At the PBEsol+D3 level, Ga3Al5PAs7 (space group No. 160) (pressure: 1.5 GPa) shows a hole effective mass (harmonic mean over directions) of 0.229 m_e.

At the optB88-vdW level, Pt5AgSi (space group No. 123) shows an elastic stiffness constant C33 of 242.2 GPa, an elastic stiffness constant C44 of 51.50 GPa, a Poisson's ratio νH in the Hill approximation of 0.375, a polycrystalline P-wave velocity of 4.002 km s⁻¹, a transverse wave speed cT in a polycrystalline solid of 1.789 km s⁻¹ and a Debye temperature ΘD from the average sound velocity of 237.7 K.